Computed values

ScNiZnIn (space group F-43m); r²SCAN; electron occupation of the 5s subshell per indium atom 1.3; In 5s-band center vs. EF (occupied states) -6.63 eV; electron occupation of the 5p subshell per indium atom 3.0; In 5p-band center vs. EF (occupied states) -3.14 eV
ZnPt2PdMg2Sc2 (space group P-4m2, No. 115); r²SCAN; electron occupation of the 3d subshell per zinc atom 10; Zn 3d-band center vs. EF (occupied states) -7.59 eV
TlAsOF4 (space group P2_1/c, No. 14); r²SCAN; electron occupation of the 6s subshell per thallium atom 1.9; centroid of the occupied Tl 6s PDOS (E_VBM = 0) -1.20 eV; electron occupation of the 6p subshell per thallium atom 0.3; centroid of the occupied Tl 6p PDOS (E_VBM = 0) -3.24 eV; electron occupation of the 4s subshell per arsenic atom 0.7; centroid of the occupied As 4s PDOS (E_VBM = 0) -9.71 eV
PaLa2K2Se6 (space group C2/m, No. 12); r2SCAN+rVV10; electron occupation of the 3p subshell per potassium atom 6.0; centroid of the occupied K 3p PDOS (E_VBM = 0) -14.57 eV; electron occupation of the 5d subshell per lanthanum atom 1.7; electron occupation of the 4f subshell per lanthanum atom 0.2; centroid of the occupied La 4f PDOS (E_VBM = 0) -2.34 eV; electron occupation of the 6d subshell per protactinium atom 2.4
NdAl3B4O12 (space group C2/c, No. 15); r²SCAN; electron occupation of the 5d subshell per neodymium atom 1.1; centroid of the occupied Nd 5d PDOS (E_VBM = 0) -3.01 eV; electron occupation of the 3p subshell per aluminum atom 0.7; centroid of the occupied Al 3p PDOS (E_VBM = 0) -4.59 eV; electron occupation of the 2p subshell per boron atom 1.0; centroid of the occupied B 2p PDOS (E_VBM = 0) -4.74 eV
Ra2YBiO6 (space group Fm-3m); r²SCAN; electron occupation of the 4d subshell per yttrium atom 1.4; centroid of the occupied Y 4d PDOS (E_VBM = 0) -2.12 eV; electron occupation of the 6s subshell per bismuth atom 0.9; centroid of the occupied Bi 6s PDOS (E_VBM = 0) -8.19 eV; electron occupation of the 6p subshell per bismuth atom 1.1; centroid of the occupied Bi 6p PDOS (E_VBM = 0) -3.52 eV
RuV2N (space group P6_3/mmc, No. 194); r²SCAN; electron occupation of the 3d subshell per vanadium atom 3.7; V 3d-band center vs. EF (occupied states) -2.75 eV; electron occupation of the 4d subshell per ruthenium atom 7.2; Ru 4d-band center vs. EF (occupied states) -2.74 eV; electron occupation of the 2p subshell per nitrogen atom 4.1; N 2p-band center vs. EF (occupied states) -6.68 eV
BaPdScTe3 (space group P21/m); r2SCAN+rVV10; electron occupation of the 5s subshell per tellurium atom 1.8; Te 5s-band center vs. EF (occupied states) -11.00 eV; electron occupation of the 5p subshell per tellurium atom 4.8; Te 5p-band center vs. EF (occupied states) -2.61 eV
AcSbS3 (space group P2_1/m, No. 11); r2SCAN+rVV10; electron occupation of the 3p subshell per sulfur atom 4.6; centroid of the occupied S 3p PDOS (E_VBM = 0) -1.95 eV
Ir3Sc2Si4 (space group Cmce, No. 64); r²SCAN; electron occupation of the 3d subshell per scandium atom 1.9; Sc 3d-band center vs. EF (occupied states) -2.45 eV; electron occupation of the 5d subshell per iridium atom 8.1; Ir 5d-band center vs. EF (occupied states) -3.74 eV; electron occupation of the 3p subshell per silicon atom 2.9; Si 3p-band center vs. EF (occupied states) -4.39 eV
RuAc2O5 (space group I4/m, No. 87); r²SCAN; electron occupation of the 2p subshell per oxygen atom 4.7; centroid of the occupied O 2p PDOS (E_VBM = 0) -2.40 eV
RhAc2 (space group R-3m, No. 166); r2SCAN+rVV10; electron occupation of the 6d subshell per actinium atom 2.1; Ac 6d-band center vs. EF (occupied states) -1.94 eV; electron occupation of the 5f subshell per actinium atom 0.3; Ac 5f-band center vs. EF (occupied states) -2.08 eV; electron occupation of the 4d subshell per rhodium atom 8.3; Rh 4d-band center vs. EF (occupied states) -2.69 eV